Computed values

Within hybrid DFT (HSE06), a nitrogen–sulfur defect pair (NO–SO) in ZnO (charge state 0, total spin 1/2, point group approx. Cs) is found to have a total spin population on the N atoms of 0.68 electrons, a total spin population on the O atoms of 0.09 electrons, a total spin population on the S atoms of 0.11 electrons and a total spin population on the Zn atoms of 0.12 electrons.
Within PBEsol on HSE06 geometries, a phosphorus–phosphorus defect pair (PSi–PSi) in Si2N2O (Cmc2_1) (spin-1/2 center with charge +1 and roughly C1 symmetry) (remark: this charge is never the stable one) is found to have a total spin population on the N atoms of 0.31 electrons, a total spin population on the O atoms of 0.20 electrons, a total spin population on the P atoms of 0.45 electrons and a total spin population on the Si atoms of 0.04 electrons.
Within DD-PBE0 on HSE06 geometries, N on O's site next to N on O's site in rutile SnO2 (P42/mnm) (charge +1, spin 1/2, about C1 symmetry) (remark: this charge is never the stable one) is found to have a total spin population on the N atoms of 0.85 electrons, a total spin population on the O atoms of 0.11 electrons and a total spin population on the Sn atoms of 0.04 electrons.
N on O's site next to a vacancy of O in ZrSiO4 (I41/amd) (charge +2, spin 1/2, about Cs symmetry) was studied in hybrid DFT (HSE06), where its total spin population on the N atoms equals 0.87 electrons, its total spin population on the O atoms equals 0.13 electrons, its total spin population on the Si atoms equals 0.01 electrons and its total spin population on the Zr atoms equals -0.02 electrons.
Within DD-PBE0 on HSE06 geometries, N on O's site next to Y on Zr's site in monoclinic ZrO2 (P21/c) (charge +1, spin 1/2, on the O site with 3 Zr at a mean 2.09 Å, about C1 symmetry) is found to have a total spin population on the N atoms of 0.77 electrons, a total spin population on the O atoms of 0.22 electrons, a total spin population on the Y atoms of 0.00 electrons and a total spin population on the Zr atoms of 0.01 electrons.